DFT results

MS0 gives monoclinic Ba₂N₆IBr in Pm an electron effective mass of 0.90 m_e.
GGA-PBEsol predicts that tetragonal GeHf₄C₄Sn in I4̄ has an electron effective mass of 0.64 m_e.
r²SCAN predicts that Cu4InGaAl2S8 in Amm2 (-1% uniaxial strain along [100]) has an electron effective mass of 0.22 m_e.
rev-vdW-DF2 gives In5Ga3Se8 in P3m1 (remark: doubtful: the gap is so narrow that the bands may be inverted) an electron effective mass of 0.07 m_e.